Simulation summary

At the PBEsol level, an Ir dopant on a Ru site (IrRu) (site 2 of 3) in triclinic Ca2Ru3O8 in P1, no. 1 (1/6 substitution) (remark: doubtful: the moment doesn't fit the electron count, so bands are partly filled on this k-mesh) shows an electronic DOS in a window of about ±0.4 eV centered on the Fermi energy of 0.520 states/eV per atom, a spin polarization around the Fermi energy of -2.79 %, a net spin magnetic moment per cell of 1.156 μB and a max. atomic spin moment m_s of 0.733 μB.
According to HSE06, a vanadium dopant on a Ti site in tetragonal Ti4N5 in I4/m, no. 87 (1/16 substitution) (remark: doubtful: it includes the strain energy of another functional's geometry) has a ΔE_sub of 1.45 eV.
At the r2SCAN level, TaRh2Zn in I4/mmm shows a volume per atom of 14.5 Å^3/atom.
At the r2SCAN level, a (10-11) film of Mg2LaAs2 (thickness ≈ 10 Å, indices referred to the ordered cell) shows an electronic DOS in a window of about ±0.2 eV centered on the Fermi energy of 0.429 states/eV per atom.
According to PBEsol, cubic Ni6In2C in Fm-3m, no. 225 has an electronic DOS in a window of about ±0.4 eV centered on the Fermi energy of 0.528 states/eV per atom.
At the r2SCAN level, cubic VCo in Pm-3m, no. 221 shows a net spin moment of 0.98 μB per atom.
According to vdW-DF3-opt2, a (110)-oriented zircon scandium vanadate surface (film 4.8 angstroms in thickness) has an electron affinity χ of 5.14 eV.
According to PBEsol, Al2TeSSe in Cc has a directional harmonic mean hole mass ⟨1/m_h*⟩⁻¹ of 0.547 m_0, a Voigt–Reuss–Hill shear modulus of 14.86 GPa, a Young's modulus (Voigt–Reuss–Hill average) of 36.85 GPa, a highest zone-center phonon frequency of the computed cell of 460.8 cm^-1, a ΔH_mix relative to Al2S2Se (I41md) and Al2Te2Se (I41md) of -3.938 meV/atom and a ν_H of 0.240.
At the MACE-MPA-0 (machine-learned potential) level, a neutral Sn monovacancy (VSn) in orthorhombic ordered Si0.5Ge0.375Sn0.125 in Pmm2, no. 25 (32 atoms per supercell, pure elements as reference) shows an energy of formation of 2.07 eV.
At the rVV10 level, the (110) surface of Heusler ScPd2In in Fm-3m (9.2 Å film) shows an E_vac − E_F of 4.26 eV.
According to HSE06, a Ti dopant on an In site (TiIn) in tetragonal ordered In0.2Al0.8P0.4As0.6 in I-4m2, no. 119 (1/5 substitution) has a ΔE_sub of -0.43 eV.
At the LDA level, a (100)-oriented orthorhombic ordered Ga0.5Al0.5As surface in Imm2, no. 44 (film 7.4 angstroms in thickness) shows a theoretical band gap of 0.00 eV.